Zn4TeSSe2 (P3m1), +2% biaxial strain in (0001), no Poisson relaxation
functional: DFT-LDA
hole effective mass (harmonic mean over directions): 0.246 m0
strain energy: 7.532 meV/atom
mean in-plane normal stress in the tension-positive convention: 2.982 GPa

CdSnO2 (Pm)
functional: rev-vdW-DF2
remark: doubtful
hole effective mass (harmonic mean over directions): 1.163 m0

Zn5SSe2Te2 (Imm2)
functional: DFT-LDA
hole effective mass (harmonic mean over directions): 0.192 m0

Al2TeO6 (Cmmm)
functional: PBEsol+D3
hole effective mass (harmonic mean over directions): 2.490 m0

HgZnGa4S8 (C2), under 1.5 GPa
functional: GGA-PBE
hole effective mass (harmonic mean over directions): 0.454 m0

ordered Ge0.2Si0.8C (Imm2), using the SnSi4C5 cell parameters
functional: GFN1-xTB (tight binding)
remark: doubtful
hole effective mass (harmonic mean over directions): 0.704 m0

α-PbO2-type titania, +3% biaxial strain in (010), no Poisson relaxation
functional: vdW-DF-cx
hole effective mass (harmonic mean over directions): 1.659 m0
strain energy: 28.84 meV/atom
mean in-plane normal stress in the tension-positive convention: 14.26 GPa
experiment: unstrained TiO2 (anatase, I41/amd): hole mass = 0.8 m_e (298 K)

Y3BiO4Se2 (Amm2), +0.5% biaxial strain in the (010) plane
functional: revPBE
remark: doubtful: the k-points may have missed a band edge, or a crossing of bands
hole effective mass (harmonic mean over directions): 0.730 m0

Cd6S3SeTe2 (P3m1), +4.5% equibiaxial strain in (0001)
functional: GGA-PBE
remark: doubtful: the gap is so narrow that the bands may be inverted
hole effective mass (harmonic mean over directions): 0.184 m0

Be3CoO4 (I-42m)
functional: r²SCAN+rVV10
hole effective mass (harmonic mean over directions): 6.216 m0
Voigt–Reuss–Hill shear modulus: 107.2 GPa
modulus of elasticity (Hill average): 273.8 GPa
elastic constant C11: 309.6 GPa
elastic constant C12: 156.3 GPa
elastic constant C13: 160.4 GPa

ordered Hf0.25Ti0.75O2 (Cmmm), +1.5% biaxial strain in (010), no Poisson relaxation
functional: GGA-PBE
hole effective mass (harmonic mean over directions): 2.513 m0
strain energy: 9.052 meV/atom
mean in-plane normal stress in the tension-positive convention: 8.340 GPa

c-hafnium dioxide, under 9 GPa
functional: DFT-LDA
hole effective mass (harmonic mean over directions): 0.708 m0

Ba2ZrPbO6 (P4/mmm)
functional: GGA-PBEsol
remark: doubtful
hole effective mass (harmonic mean over directions): 1.019 m0

In2AlGaSSe3 (P3m1), +1.6% [1-100] uniaxial strain, lateral dimensions fixed
functional: PBE+D3(BJ)
hole effective mass (harmonic mean over directions): 0.227 m0
strain energy: 1.482 meV/atom
longitudinal stress in uniaxial tension (+) or compression (−): 1.196 GPa

KLaHf2O6 (P4/mmm)
functional: GGA-PBEsol
remark: doubtful
hole effective mass (harmonic mean over directions): 1.533 m0

tetragonal strontium magnesium tungstate
functional: GGA-PBE
remark: doubtful
hole effective mass (harmonic mean over directions): 1.896 m0

GaBP2 (R3m), +1.6% equibiaxial strain in (0001)
functional: PBE+D3
hole effective mass (harmonic mean over directions): 0.250 m0
strain energy: 5.764 meV/atom
mean in-plane normal stress in the tension-positive convention: 3.501 GPa

A-lanthanum(III) oxide, uniaxial strain ∥ [0001]: +2%
functional: GGA-PBE
remark: doubtful
hole effective mass (harmonic mean over directions): 1.843 m0

ordered Ga0.5Al0.5N (Cm)
functional: GGA-PBE
hole effective mass (harmonic mean over directions): 0.564 m0

Ba2ZrTiO6 (Pmm2), under 2 GPa
functional: GGA-PBEsol
remark: doubtful
hole effective mass (harmonic mean over directions): 1.211 m0

BaSnGe3O9 (P-6c2), at 16 GPa
functional: WC
hole effective mass (harmonic mean over directions): 2.916 m0

Sr2SnS4 (Ama2), +1.2% equibiaxial strain in (010)
functional: GGA-PBEsol
hole effective mass (harmonic mean over directions): 0.842 m0
strain energy: 1.815 meV/atom
mean in-plane normal stress in the tension-positive convention: 0.964 GPa

SrTi2GeO6 (P4/mmm), under 6 GPa
functional: GGA-PBEsol
remark: doubtful
hole effective mass (harmonic mean over directions): 1.252 m0

beta-carborundum, uniaxial strain ∥ [110]: +1%
functional: PW91
hole effective mass (harmonic mean over directions): 0.489 m0
strain energy: 1.382 meV/atom
longitudinal stress in uniaxial tension (+) or compression (−): 4.392 GPa
experiment: unstrained SiC (3C, F-43m): hole mass = 0.45 m_e